First-principles data

Task: estimate the GGA-PBE result for a free-standing 2D crystal of W3SeS5 (remark: doubtful).
Answer: E_vac − E_CBM 3.97 eV

Q: What does PET-MAD-S 1.6 (machine-learned potential) give for Al6P4SbAs in Cm?
A: The ΔEf is -0.60 eV/atom.

Q: What does TPSS give for the (111) surface of Cs2ZrI6 in Fm-3m (6.7 Å film) (remark: doubtful: it includes the strain energy of another functional's geometry)?
A: The γ_surf is 0.02 J/m2.

Task: estimate the RPBE result for the (001) face of simple cubic Ge (10.8 Å slab).
Answer: computed band gap 0.00 eV

Task: estimate the GGA-PBEsol result for a neutral Si-on-C antisite in Si3CGe2 in P3m1, #156 (simulation box of 24 atoms).
Answer: N(E) within ~0.4 eV of EF 0.128 states/eV per atom

Task: estimate the PET-OMat-S (machine-learned potential) result for the (010) face of TiMo2 in Fmmm, #69 (6.9 Å slab).
Answer: γ_surf 2.39 J/m2

Q: What does GGA-PBEsol give for the (110) face of fluorite-type CoSi2 in Fm-3m, #225 (5.7 Å slab)?
A: The N(E) within ~0.2 eV of EF is 0.484 states/eV per atom.

Task: estimate the GGA-PBE result for TiHf2NbO8 in C2/m, #12.
Answer: a 9.621 Å, unit cell dimension b 6.280 Å, cell length c 4.807 Å, D_calc 7.156 g/cm³, mean nearest-neighbour (NN) spacing 2.032 Å and conventional unit cell angle β 90.61 deg